Simulation summary

At the r2SCAN+rVV10 level, monoclinic CsCe(CO3)2 (C2/c) (remark: the magnetic order is undecided) shows a largest atomic magnetic moment of 0.95 Bohr magnetons, a net magnetization of 0.08 T and a ferromagnetic stabilization energy relative to the lowest competing magnetic order of 0.0 meV per magnetic atom.
At the r2SCAN+U level, monoclinic VO (C2/m) shows a largest atomic magnetic moment of 2.15 Bohr magnetons, a net magnetization of 0.00 T and a ferromagnetic stabilization energy relative to the lowest competing magnetic order of -450 meV per magnetic atom.
At the DFT-r2SCAN level, orthorhombic GdCu3O3 (Pccn) shows a largest atomic magnetic moment of 6.84 Bohr magnetons, a net magnetization of 0.00 T and a ferromagnetic stabilization energy relative to the lowest competing magnetic order of -5 meV per magnetic atom.
According to r2SCAN+rVV10, monoclinic Fe4VSe5 (P21/c) (remark: the magnetic order is undecided) has a largest atomic magnetic moment of 3.10 Bohr magnetons, a net magnetization of 0.00 T, an absolute DOS spin polarization at E_F of 0.00 % and a ferromagnetic stabilization energy relative to the lowest competing magnetic order of -231 meV per magnetic atom.
At the r2SCAN+U level, rhombohedral ZnNi2GeO5 (R-3m) shows a largest atomic magnetic moment of 1.71 Bohr magnetons, a net magnetization of 0.13 T and a ferromagnetic stabilization energy relative to the lowest competing magnetic order of -6 meV per magnetic atom.
At the DFT-r2SCAN level, TiMoMn2Si2 (Pmc21) shows a largest atomic magnetic moment of 2.52 Bohr magnetons, a net magnetization of 0.60 T, an absolute DOS spin polarization at E_F of 6 % and a ferromagnetic stabilization energy relative to the lowest competing magnetic order of 17 meV per magnetic atom.
At the r2SCAN+U+rVV10 level, rhombohedral MnWO4(SeO3) (R-3m) shows a largest atomic magnetic moment of 2.70 Bohr magnetons, a net magnetization of 0.00 T and a ferromagnetic stabilization energy relative to the lowest competing magnetic order of -9 meV per magnetic atom.
According to DFT-r2SCAN, Bi8IrO15 (Cm) has a largest atomic magnetic moment of 0.78 Bohr magnetons, a net magnetization of 0.00 T, an absolute DOS spin polarization at E_F of 0.00 % and a ferromagnetic stabilization energy relative to the lowest competing magnetic order of -13.5 meV per magnetic atom.
At the DFT-PBEsol level, CaMn4C3 (P4/mmm) shows a largest atomic magnetic moment of 0.57 Bohr magnetons, a net magnetization of 0.00 T, an absolute DOS spin polarization at E_F of 0.00 % and a ferromagnetic stabilization energy relative to the lowest competing magnetic order of -40 meV per magnetic atom.
At the DFT-r2SCAN level, tetragonal Fe4NiPd3 (I4/mmm) shows a largest atomic magnetic moment of 3.20 Bohr magnetons, a net magnetization of 1.56 T, an absolute DOS spin polarization at E_F of 53 % and a ferromagnetic stabilization energy relative to the lowest competing magnetic order of 117 meV per magnetic atom.
At the DFT-r2SCAN level, orthorhombic RbV2F6 (Imma) shows a largest atomic magnetic moment of 1.94 Bohr magnetons, a net magnetization of 0.41 T, an absolute DOS spin polarization at E_F of 100 % and a ferromagnetic stabilization energy relative to the lowest competing magnetic order of 12 meV per magnetic atom.
At the DFT-r2SCAN level, tetragonal Fe4Sb (I4/mmm) shows a largest atomic magnetic moment of 2.96 Bohr magnetons, a net magnetization of 1.84 T, an absolute DOS spin polarization at E_F of 35 % and a ferromagnetic stabilization energy relative to the lowest competing magnetic order of 32 meV per magnetic atom.